Calculated properties

- MnBiSbTe4 in R3m, two-dimensional crystal, 2 layers: r²SCAN+rVV10 ionization potential 4.53 eV
- ordered Cs0.25Rb0.75Cl0.5Br0.5 in I4/mmm: GGA-PBE highest zone-centre vibration of the computed cell 108.4 cm⁻¹, energy of mixing from Cs2ClBr and Rb2ClBr in the P4/mmm structure 2.925 meV/atom
- BaSrBi in Imm2, (100)-oriented surface, 5.1 Å film: PBE+D3 electron affinity 0.35 eV
- Fe2VN3 in P3m1: MACE-MPA-0 (machine-learned potential) elastic constant C44 29.52 GPa